crystal  symmetry  case  functional  remark  result
Cl6 Cr2 Mg1  C2/m  -  rVV10  -  spin polarisation near the Fermi level 100 %; largest single-site spin moment (m_max) 3.532 μ_B
Au1 Eu1  Cmcm  -  optPBE-vdW  -  magnetization M 3.6 Bohr magnetons per atom
C4 Mo1 Ti2 V1  C2/m  -  r2SCAN+D3(BJ)  -  volume per atom 10 Å³ per atom
Ge11 Sn1  C222  -1.5% (010) biaxial strain  HSE  -  calculated smallest direct gap 0.516 eV
Bi1 Ga1 H1 Rb1  P3m1  -  HSEsol  -  calculated smallest direct gap 0.393 eV; hole effective mass (harmonic mean over directions) 0.053 mₑ
Cu1 Ru1 Ti6  I4/mmm  -  rVV10  doubtful: it includes the strain energy of another functional's geometry  ΔH_f -0.2 eV/atom
Co3 Si1  Pm-3m  -  SCAN  -  magnetization M 1.1 Bohr magnetons per atom
Hf1 Se6 Ti2  P-31m  ordering with P-31m symmetry, 67% of pairs unlike  r2SCAN+D3(BJ)  -  unit-cell parameter a 6.260 Å; c-axis length 6.085 Å; volumetric mass density 6.015 g/cm^3; mean NN distance 2.572 Å